DFT results

- magnesium copper cadmium phosphide (Mg$_{7}$Cu$_{8}$CdP$_{8}$) (space group Pm, No. 6): DFT (r2SCAN) heat of formation -0.44 eV/atom
- Zr3Ni (space group Cmcm): DFT (r2SCAN) volume per atom 20.0 Å³ per atom
- GdCuHg$_{30}$Se$_{8}$S$_{24}$ (space group Cm, No. 8): r2SCAN+rVV10 heat of formation -0.27 eV/atom
- InGeO$_{3}$ (space group P$\bar{3}$1m, No. 162): DFT (r2SCAN) volume per atom 14.6 Å³ per atom
- Sc5GeSe5 (space group C2/m): DFT (r2SCAN) surface energy γ of the lowest-energy face in its most stable termination 0.54 J/m^2, electron work function for the energetically most favorable surface orientation and termination 3.82 eV
- CuZnBeGaS$_{4}$ (space group P222$_{1}$, No. 17): r2SCAN+rVV10 mass density 3.98 g/cm^3, energy relative to competing phases 11 meV per atom, cohesive energy E$_{c}$ 4.03 eV/atom
- lanthanum bismuth selenide (LaBiSe) (space group P4/nmm, No. 129): r2SCAN+rVV10 heat of formation -1.68 eV/atom
- barium nickel carbide (BaNiC$_{2}$) (space group P4/mmm, No. 123): r2SCAN+rVV10 B$_{0}$ 67 GPa
- LiMg$_{2}$Al$_{2}$PTe$_{4}$ (space group C2, No. 5): evGW0 calculated bandgap energy 3.63 eV
- BaCa$_{2}$NTe (space group P4/mmm, No. 123): DFT-PBEsol B$_{0}$ 47 GPa
- Mo$_{3}$Si$_{5}$B (space group Cmcm, No. 63): DFT (r2SCAN) net magnetization 0.00 Bohr magnetons per atom
- GdHf$_{16}$V(CN$_{2}$)$_{9}$N$_{18}$ (space group P3, No. 143): DFT (r2SCAN) mass density 7.81 g/cm^3, energy relative to competing phases 12 meV per atom, cohesive energy E$_{c}$ 6.83 eV/atom